DFT results

formula; symmetry; method; remark; energy of formation [eV per atom]; expt.
tetragonal In2GaAlSb4; P-4m2, tetragonal; PBEsol; -; -0.08; -
rhombohedral Hf3Te2Se; R32, rhombohedral; RPA@r2SCAN; -; -0.89; -
tetragonal ScLaRu2Sn2; P4mm, tetragonal; mBEEF; doubtful: it includes the strain energy of another functional's geometry; -0.61; -
tetragonal MgZn3O4; P-4m2, tetragonal; r2SCAN; -; -1.93; -
rhombohedral HgCd4SSe4; R3m, rhombohedral; r2SCAN+rVV10; -; -0.64; -
trigonal GeSSe; P-3m1, trigonal; OFR2; doubtful: it includes the strain energy of another functional's geometry; -0.21; -
tetragonal Cu2GaPSe4; I-42m, tetragonal; LDA; -; -0.14; -
AlSb; F-43m; PBEsol+D3; -; -0.11; formation enthalpy = -12.44 kcal/mol (sphalerite, 298 K, extrapolated from 800 K with constant ΔCp, solid-electrolyte emf)
rhombohedral Hf2AlC; R-3m, rhombohedral; PBEsol; -; -0.70; -
tetragonal Ni3FeAl4; P4/mmm, tetragonal; AM05; doubtful: it includes the strain energy of another functional's geometry; -0.61; -
tetragonal KGaSe2; I4/mcm, tetragonal; HSE06; -; -1.06; -
orthorhombic GaB3Sb4; Pmm2, orthorhombic; HSE06; -; 0.27; -
TiNbSe4; P-3m1; rVV10; -; -0.93; -
tetragonal AuCuIn2Te4; I-42m, tetragonal; r2SCAN+D3(BJ)-ATM; -; -0.30; -
hexagonal GaSi5; P-6m2, hexagonal; BLYP; doubtful: it includes the strain energy of another functional's geometry; 0.92; -
trigonal PdInNiSn2; P3m1, trigonal; optB86b-vdW; -; -0.23; -
monoclinic Ti4AsPS4; P2/m, monoclinic; r2SCAN+rVV10; doubtful: it includes the strain energy of another functional's geometry; -1.37; -
trigonal CsHgInBr6; P312, trigonal; PBEsol; -; -1.07; -
trigonal Cd7HgTe8; P3m1, trigonal; TM; doubtful: it includes the strain energy of another functional's geometry; -0.29; -
rhombohedral Cd3Hg2Se5; R3m, rhombohedral; r2SCAN; -; -0.56; -
Mo2PtNi; P4/mmm; rMS-RPBEl; -; -0.16; -
orthorhombic Zr3MoRu2Si3; Amm2, orthorhombic; HSE06; -; -1.02; -
WNb2C3; Amm2; PET-OMat-S (machine-learned potential); -; -0.17; -
V2CSn MAX phase; P6_3/mmc, hexagonal; PBEsol; -; -0.44; -